First-principles data

Task: estimate the PBEsol ΔSCF on HSE06 geometries result for an O atom (bonded to 2 Si at 1.68 to 1.78 Å and 1 Hf at 2.50 Å; 1.8 Å from the defect's centre; 0.3 Å into the amorphous HfSiO4 from the interface) at a Si dangling bond (backed by two Si and one O) (charge -1; 0.3 Å into the Si from the interface) in a stack of HfSiO4 on Si(001) (remark: atoms' shifts narrowly missed their lab check; one small model of the interface).
Answer: ΔEB(O 1s) relative to the same atom in the defect-free system -0.50 eV, initial-state component of the O 1s CLS vs. the same atom in the defect-free cell -0.25 eV and core-hole screening contribution to the O 1s shift with respect to the same atom in the absence of the defect -0.25 eV

Q: What does PBEsol ΔSCF on r²SCAN+rVV10 geometries give for an O atom (in CO; bonded to C) of reacted Mo(CO)6 (split into C5MoO5 (on O) and CO (on W)) on O(2×1)/W(110) with threefold-hollow adsorption at θ_O = 0.5 (coverage 0.88 per nm²) (remark: not checked against measurements; other products may be lower)?
A: The O 1s XPS chemical shift (work function of the adsorbate-free surface added) from O bound to C in gas-phase molybdenum hexacarbonyl is -3.40 eV.

Q: What does r²SCAN ΔSCF give for an O atom (bonded to 2 Si at 1.63 Å and 1 La at 2.71 Å; bonded to the added La; 4.5 Å into the amorphous SiO2 from the electrode's outer plane) at La on Si's site (3.0 Å into the amorphous SiO2 from the electrode's outer plane) in a stack of amorphous SiO2 capacitor with W(110) electrodes and 1.8 excess O atoms per nm² (remark: atoms' shifts narrowly missed their lab check; one small model of the interface; the stack has a lower, rebuilt form; includes a wider rearrangement of the stack; atoms move off their sites)?
A: The ΔEB(O 1s) relative to the same atom in the defect-free system is 0.77 eV.

Q: What does PBEsol ΔSCF on HSE06 geometries give for an O atom (bonded to 1 Si at 1.69 Å, 1 Ga at 1.87 Å and 1 In at 2.33 Å; 3.0 Å from the defect's centre; 0.1 Å into the amorphous InGaZnO4 from the interface) at an O vacancy with added S (charge 0; 1.5 Å into the amorphous InGaZnO4 from the interface) in a stack of a-SiO2/a-InGaZnO4 stack (remark: atoms' shifts narrowly missed their lab check; one small model of the interface)?
A: The ΔEB(O 1s) relative to the same atom in the defect-free system is -0.22 eV, the initial-state component of the O 1s CLS vs. the same atom in the defect-free cell is -0.21 eV and the core-hole screening contribution to the O 1s shift with respect to the same atom in the absence of the defect is -0.01 eV.

Task: estimate the PBEsol ΔSCF on r²SCAN geometries result for a La_{Al}-Zr_{Al} pair in α-aluminium oxide (R-3c, No. 167) (charge +1, atom: O with 2 Al at 1.86 to 1.87 Å, 1 Zr at 2.09 Å and 1 La at 2.54 Å, 2.1 Å from the defect) (remark: such values missed their lab check).
Answer: binding-energy shift of the O 1s photoemission peak from its position in the defect-free material -0.08 eV

Task: estimate the r²SCAN ΔSCF on HSE06 geometries result for an O atom (bonded to 3 Al at 1.77 to 1.94 Å; 5.1 Å from the defect's centre; 2.7 Å into the amorphous Al2O3 from the interface) at an O vacancy (charge 0; 4.3 Å into the amorphous Al2O3 from the interface) in a stack of Al2O3-on-silicon system with (001) substrate orientation (remark: atoms' shifts narrowly missed their lab check; one small model of the interface).
Answer: ΔEB(O 1s) relative to the same atom in the defect-free system 0.02 eV

Q: What does HSE06 ΔSCF on r²SCAN+rVV10 geometries give for an O atom (in C5HF6O2; bonded to C, and to Ti of the surface; one of 2 alike) of reacted hexafluoroacetylacetone (enol) (split into C5HF6O2 (on Ti) and H (on O)) on bare rutile TiO2(110) (coverage 0.87 per nm²) (remark: not checked against measurements; other products may be lower)?
A: The core-level O 1s binding-energy shift relative to O bonded to C in gaseous Hhfac is -1.13 eV.

Task: estimate the HSE06 ΔSCF on r²SCAN geometries result for a Si_{Hf}-Sr_{Hf} pair in ordered Hf0.5Zr0.5O2 (Pc, No. 7) (polar orthorhombic phase, Hf and Zr in alternate (001) planes, charge -2, atom: O with 1 Si at 1.66 Å, 1 Zr at 2.16 Å and 1 Sr at 2.46 Å, 1.7 Å from the defect) (remark: such values missed their lab check).
Answer: O 1s binding energy shift with respect to the corresponding site in the pristine bulk 0.14 eV and O 1s BE shift referenced to the mean over O sites in the pristine host -0.10 eV

Task: estimate the HSE06 ΔSCF on r²SCAN geometries result for an O atom (of a hydroxyl; neighbours Ga at 1.92 Å (which has 5 O), In at 2.08 Å (5 O); H at 0.980 Å; 0.98 Å from the defect) at interstitial H (charge +1; as a hydroxyl; nearest metals Zn at 2.3 Å, Ga at 2.5 Å, In at 2.6 Å, In at 3.4 Å and In at 3.4 Å) in amorphous oxide with a metal composition of In:Ga:Zn = 4:1:1 (remark: a learned potential made the glass; includes a lasting rearrangement of the glass; without the cell's charged background, about 0.2 eV higher per unit of positive charge).
Answer: XPS chemical shift ΔEb of the O 1s level relative to its mean in the defect-free film 1.63 eV

Q: What does RPBE ΔSCF on r²SCAN+rVV10 geometries give for an O atom (in OH; bonded to H, and to 3 Ti of the surface) of reacted acetic acid (split into C2H3O (on Ti) and OH (on Ti)) on Ti(0001) (clean surface) (coverage 0.84 per nm²) (remark: not checked against measurements; other products may be lower)?
A: The O 1s BE shift (adsorbate-free surface WF added, ref. O bound to H and C in AcOH gas) is -2.99 eV.

Q: What does LAK ΔSCF on r²SCAN geometries give for an O atom (neighbours Ga at 1.89 Å (which has 5 O), Ga at 2.00 Å (5 O), In at 2.18 Å (7 O), In at 2.29 Å (6 O)) in amorphous In-Ga oxide (In:Ga = 1:1) (defect-free, quenched sample 8) (remark: not checked against measurements; a learned potential made the glass)?
A: The XPS chemical shift ΔEb of the O 1s level relative to its mean in the defect-free film is -0.14 eV.

Q: What does r²SCAN ΔSCF give for an O atom (neighbours In at 2.06 Å (which has 6 O), In at 2.09 Å (5 O), In at 2.12 Å (6 O), In at 2.36 Å (6 O)) in amorphous indium-gallium oxide (2:1 In:Ga) (defect-free, quenched sample 4) (remark: not checked against measurements; a learned potential made the glass)?
A: The XPS chemical shift ΔEb of the O 1s level relative to its mean in the defect-free film is -0.09 eV.